Calculated properties

r²SCAN run on NdCo2B2 (I4/mmm, no. 139) finished: formation energy = -0.46 eV per atom
r2SCAN+rVV10 run on Pr(CN2)F (Cmcm), (010) surface (remark: about 1.6 eV less on a face of like energy; 4f levels left out) finished: semilocal electron affinity = 3.49 eV, semilocal ionisation energy = 6.68 eV
HSE run on Cu2AlS3 (Cc, no. 9) finished: calculated band gap = 0.00 eV
r²SCAN run on KBaVO4 (Pnma, no. 62) finished: depth of the self-trapped hole's level = 1.37 eV, hole self-trapping energy = 0.54 eV, depth of the level of a hole self-trapped on O = 1.37 eV
the study of doping limits (r2SCAN, against HSE06's band edges) run on ZnSnSbP (Cc, no. 9) finished: n-type doping limit below the conduction-band bottom = 0.15 eV, p-type doping limit above the valence-band top = -0.29 eV, lower doping limit = -0.29 eV
r²SCAN run on TbPd5In2 (I4/mmm, no. 139) finished: formation energy = -0.73 eV per atom
HSE run on tetragonal double perovskite Sr2GaSbO6 finished: volume = 12.2 Å³ per atom
r²SCAN run on Sr3InO (Pm-3m, no. 221), (211) surface finished: surface energy = 0.68 J/m²